First-principles data

At the TASK level, InGa2Te2Se (space group Cm) shows an effective mass of electrons of 0.34 m_e.
At the rVV10 level, a sheet of Sn5S8Se2 (space group C2/m) (2 layers) (remark: doubtful) shows an effective mass of electrons of 0.41 m_e.
According to HSE06, CaMgNbN3 (space group C2) has an effective mass of electrons of 0.58 m_e.
At the HSE06 level, CdAlSbS (space group R3m) shows an effective mass of electrons of 0.17 m_e.
According to MS-PBEl, Fr2MgSe2 (space group Ibam) has an effective mass of electrons of 0.25 m_e.
According to r2SCAN+rVV10, a sheet of MoTe2 (space group P-6m2) (4 layers) (remark: doubtful) has an effective mass of electrons of 0.53 m_e.
At the TM level, a sheet of CrSeI (space group P21/m) (1 layer) shows an effective mass of electrons of 0.61 m_e.
According to BLYP, CsRbAuP (space group Ama2) has an effective mass of electrons of 0.33 m_e.
According to BEEF-vdW, HfSeHBr (space group R3m) has an effective mass of electrons of 0.66 m_e.
According to r2SCAN, RbCrSe2 (space group P-3m1) has an effective mass of electrons of 0.47 m_e.
According to r2SCAN, CdZn2STeSe (space group I212121) has an effective mass of electrons of 0.10 m_e.
At the rev-vdW-DF2 level, a sheet of LuInI6 (space group C2) (2 layers) (remark: doubtful) shows an effective mass of electrons of 1.05 m_e.